PBEsol run on Li2F in P-3m1 finished: ρ = 1.533 g/cc, average nearest-neighbour interatomic distance = 2.020 Å, lattice constant a = 2.859 Å, c-axis lattice parameter = 5.029 Å, avg. NN distance at the Li site (3 neighbors) = 2.020 Å